r²SCAN+rVV10//rev-vdW-DF2 run on reaction RuCp2* + H* → Ru(Cp)* + CpH* on Ru/Si-terminated CsCl-type RuSi(110) (remark: this method puts whole depositions too far uphill) finished: reaction energy (each species adsorbed separately) = -1.22 eV
optB88-vdW//rev-vdW-DF2 run on surface reaction CH3C(N)NC(CH2)O(ads) + O(ads) → CH3C(N)NC(CH)O(ads) + OH(ads) on Cu(111) (remark: not checked against measurements) finished: reaction energy (each species adsorbed separately) = 0.31 eV
optB88-vdW//rev-vdW-DF2 run on reaction SiN(CH3)2(a) → N(CH3)2(a) + Si(a) on NiSi2(111) (Si termination) (remark: not checked against measurements) finished: reaction energy (each species adsorbed separately) = -0.17 eV
r²SCAN on r²SCAN+rVV10 geometries run on HfO2 glass, reaction Hf-O + H2O → Hf-OH + H-O of one molecule with one Hf-O bond, attack at the Hf of one HfO6 unit, on a typical 2.21 Å bond whose leaving O is shared by 4 Hf at 92°, 97° and 121° to it (remark: the same calculation in r2SCAN+rVV10 missed its lab check on reaction energies; a learned potential made the glass; other bonds change too; the search is unsure in glasses with a metal) finished: reaction energy (from the free gas and the empty glass, negative if favourable) = 1.33 eV
RPBE//rev-vdW-DF2 run on Ta(NH3)I3(ads) → TaI3(ads) + NH3(ads) on ε-TaN(10-11) (N termination) (remark: this method puts whole depositions too far uphill) finished: reaction energy (each species adsorbed separately) = -0.72 eV
rev-vdW-DF2 run on reaction H2* + Cl* → HCl* + H* on Co(0001) (remark: not checked against measurements) finished: reaction energy (each species adsorbed separately) = 1.03 eV
RPBE//rev-vdW-DF2 run on the reaction BN* → B* + N* on Si-terminated TaSi2(10-12) (remark: not checked against measurements; the surface itself rearranges) finished: reaction energy (each species adsorbed separately) = -0.13 eV
HSE06-D3(BJ)//r²SCAN+rVV10 run on amorphous MoO3 with 4.1 OH/nm² (model of the native oxide on Mo), reaction OH* + H2 → H* + H2O, 1.46 nm² surface unit cell (remark: not checked against measurements; one patch of a glass that a learned potential made; other bonds change too) finished: reaction energy (from the separated reactants to the separated products) = 1.99 eV, desorption energy of the gaseous product = 0.95 eV
HSE06-D3(BJ)//r²SCAN+rVV10 run on methylated amorphous SiO2 (a model of SiOCH), with 2.8 Si-CH3 and 1.4 OH per nm², reaction [C8H17O3P]H* + Ru(EtCp)2 → [C8H17O3P]Ru(EtCp)* + EtCpH (Ru(EtCp)2 = bis(ethylcyclopentadienyl)ruthenium) at a full inhibitor layer of octylphosphonic acid (bound by OctPO3H2 + OH* → PC8H18O3* + H2O; 0.7 per nm²), 1.45 nm² cell (remark: not checked against measurements; one patch of a glass that a learned potential made; the slab may have a lower form) finished: reaction energy (from the separated reactants to the adsorbed products) = 0.36 eV
r²SCAN+rVV10 run on clean (001) surface of C54-TiSi2, reaction Mo(cht)(CO)3 → C10H7MoO3* + H* (by C-H scission; Mo(cht)(CO)3 = tricarbonyl(cycloheptatriene)molybdenum), 1.57 nm² surface unit cell (remark: not checked against measurements; other bonds change too; the slab has a lower form) finished: reaction energy (from the separated reactants to the adsorbed products) = -2.47 eV
PBE0-D3(BJ) on r²SCAN+rVV10 geometries run on porous organosilicate glass (SiCOH) with two methyl groups to three Si (modelled as Si27C18O45H54), reaction Si-O + HBr → Si-Br + H-O of one molecule with one Si-O bond, at one 1.63 Å bond picked for a low product, with the attacked Si bonded to 3 O and 1 C, and the leaving O to 2 Si at an angle of 151° to the bond (remark: the same calculation in r2SCAN+rVV10 missed its lab check on reaction energies; the glass is a bond-switching model) finished: reaction energy (from the free gas and the empty glass, negative if favourable) = -0.26 eV
HSE06-D3(BJ)//r²SCAN+rVV10 run on bare MgO(100), etch step *OH + *OH → *O + H2O(g) (H2O forming from OH and a neighbouring OH; once the site has reacted with 2 HF), 1.41 nm² cell (remark: not checked against measurements; the initial surface may have a lower form) finished: reaction energy (to the separated products) = 1.38 eV, reaction energy (to the adsorbed products, before desorption) = -0.11 eV
RPBE//rev-vdW-DF2 run on surface reaction CH2CHCCH_ads → CH2CHCC_ads + H_ads on RhAl(110), Al/Rh termination (remark: not checked against measurements) finished: reaction energy (each species adsorbed separately) = 0.26 eV
rev-vdW-DF2 run on the reaction SiCl3F* → SiCl2F* + Cl* on Si-terminated tetragonal MoSi2(112) (remark: not checked against measurements) finished: reaction energy (each species adsorbed separately) = -1.34 eV
r²SCAN+rVV10//rev-vdW-DF2 run on reaction Ru(C2H5)Cp(CO)* → RuCp(CO)* + C2H5* on Ru(10-15) (remark: this method puts whole depositions too far uphill) finished: reaction energy (each species adsorbed separately) = -0.80 eV
RPBE//rev-vdW-DF2 run on AlCl* and N(CH3)2* formation from Al(N(CH3)2)Cl* on the NiAl(110) surface terminated by aluminum and nickel (remark: this method puts whole depositions too far uphill) finished: reaction energy (each species adsorbed separately) = 0.88 eV